Simulation summary

formula, symmetry, system, theory, remark, result
RuNdAsO, "P4/nmm, No. 129", free carriers (electrons), r2SCAN + spin-orbit coupling, "The undoped crystal's own electrons and holes change the coefficient by 10 μV/K or more up to 10²¹ per cm³ at 300 K, up to 10²¹ at 600 K and up to 10²¹ at 900 K, and the second set's often at heavier doping and lower temperature too. Those values, of which some even have their sign reversed, hang on the overlap, and on giving electrons and holes the same relaxation time. r2SCAN can close a real gap. In the DFT code and without spin-orbit coupling, HSE06 gives these bands no gap", "S (300 K, doping 1e+18 cm⁻³) 3 μV K⁻¹; S (300 K, doping 1e+19 cm⁻³) 3 μV K⁻¹; S (300 K, doping 1e+20 cm⁻³) 3 μV K⁻¹; S (300 K, doping 1e+21 cm⁻³) 2 μV K⁻¹"
zinc platinum oxide (Zn2Pt3O8), "C2/m, No. 12", hole transport, r2SCAN + spin-orbit coupling, -, highest power factor normalised by the relaxation time at room temperature 9.0 ×10¹⁰ W/(m K² s); highest power factor normalised by the relaxation time at 600 K 18 ×10¹⁰ W/(m K² s); highest power factor normalised by the relaxation time at 900 K 23 ×10¹⁰ W/(m K² s)